Simulation summary

Heusler Fe2GaV, -2.25% equibiaxial strain in (001), other strain components zero
functional: r2SCAN meta-GGA
near-Fermi-level density of states (DOS, window half-width ≈ 0.2 eV): 0.037 states/eV per atom
average of the two in-plane principal stresses (tension taken as positive): -14.62 GPa